compound; symmetry; case; method; remark; result; measured
fluorite-type uranium dinitride; -; -; DFT-HSE06; -; "lattice parameter a 5.215 Å; mass per unit volume 12.46 g/cm³; average nearest-neighbour interatomic distance 2.258 Å; minimum interatomic distance 2.258 Å"; a = 5.301 Å (CaF2 type), density = 11.73 g/cm³ (cubic, theoretical (full) density)
Li2MoOF5; Cm; neutral F-site vacancy (V_F) (site 2 of 3), 27-site supercell; DFT-r2SCAN; -; "theoretical largest spacing between adjacent energy levels near the Fermi level 2.856 eV; theoretical ε(lowest unoccupied) − ε(highest occupied) 0.773 eV"; -
Y2Rh3Si; P63/mmc; neutral Rh on the Y site (Rh_Y), supercell size: 36 atoms, reference: pure elements; r²SCAN+SOC; doubtful: it includes the strain energy of another functional's geometry; E_form 1.69 eV; -
MnIr5; -; slab cut parallel to the (010) plane, about 11 Å thick, with platinum in place of the outermost iridium; vdW-DF-cx; -; "N(E) within ~0.2 eV of EF 0.932 states/eV per atom; spin polarization near the Fermi level 33.46 %; highest spin moment of any atom 2.973 μ_B"; -
AsP; -; isolated sheet; DFT-PBEsol; -; E_vac − E_CBM 4.05 eV; -
Au14ZnIn; P4/mmm; -; optB88-vdW; -; N(E) within ~0.4 eV of EF 0.314 states/eV per atom; -
CsAcS2; R-3m; -; DFT-HSE06; -; "lattice parameter a 4.474 Å; unit-cell edge length c 24.28 Å; mass per unit volume 5.018 g/cm³; average nearest-neighbour interatomic distance 3.159 Å; minimum interatomic distance 3.015 Å"; -
Mg15Sb; P-6m2; Cu replacing Mg (Cu_Mg) (site 2 of 5), site fraction 1/45; optB88-vdW; -; N(E) within ~0.4 eV of EF 0.351 states/eV per atom; -
Ti3ZnN (10-10) surface; P63/mmc; 14.7 Å thick film; DFT-r2SCAN; -; N(E) within ~0.2 eV of EF 0.645 states/eV per atom; -
In2Ga3As3Sb2; Cm; -; DFT-PBEsol; -; ΘD (elastic) 257.6 K; -
HfTi2C2 (11-20) surface; R-3m; 4.7 Å thick film; r²SCAN+SOC; -; N(E) within ~0.2 eV of EF 0.712 states/eV per atom; -
ordered YGa0.75Al0.25; Pmm2; neutral Y on the Ga site (Y_Ga) (site 3 of 3), supercell size: 32 atoms, reference: pure elements; r²SCAN+SOC; doubtful: it includes the strain energy of another functional's geometry; E_form 2.92 eV; -
LaBrI2; Cmcm; isolated sheet, thickness of 2 layers; HSE06+D3; -; cleavage energy 0.16 J/m2; -
Ti4VFe5 (110) surface; P4/mmm; 8.2 Å thick film; DFT-r2SCAN; doubtful; workfunction 4.51 eV; -
BaV2P2; I4/mmm; Mo replacing vanadium (Mo_V), site fraction 1/10; DFT-HSE06; -; N(E) within ~0.4 eV of EF 0.434 states/eV per atom; -
K2AlF6; P-3m1; -; DFT-HSE06; doubtful: it includes the strain energy of another functional's geometry; E_form -2.81 eV/atom; -
Ba3Er2O5Cl2; I4/mmm; neutral O-site vacancy (V_O) (6-fold site), supercell size: 24 atoms, reference: pure elements; DFT-PBEsol; -; E_form 6.00 eV; -
VNbMo2O10; P4mm; neutral C interstitial, 28-atom cell; rMS-RPBEl; -; "N(E) within ~0.4 eV of EF 0.207 states/eV per atom; spin polarization near the Fermi level -21.62 %; total spin magnetic moment of the cell 0.532 μ_B; highest spin moment of any atom 0.845 μ_B"; -
CoPtCu2; P4mm; -; DFT-r2SCAN; -; E_form -0.02 eV/atom; -
Mg2Zr2Zn; I4/mmm; (001) surface, 10.3 Å film; DFT-PBEsol; -; theoretical electronic band gap 0.00 eV; -
Sc3IrGa3; C2/m; Al replacing Ga (Al_Ga) (next to 1 Ga and 3 Ir), site fraction 1/18; DFT-r2SCAN; -; N(E) within ~0.4 eV of EF 0.613 states/eV per atom; -
U2Ru2Sn; P4/mbm; (100) surface, 3.7 Å film; DFT-PBEsol; -; workfunction 3.25 eV; -
ScCu2Ag3; Imm2; -; PET-MAD-S 1.6 (machine-learned potential); -; ΘD (elastic) 293.3 K; -
Rh3Si; I4/mcm; -; r²SCAN+SOC; -; E_form -0.51 eV/atom; -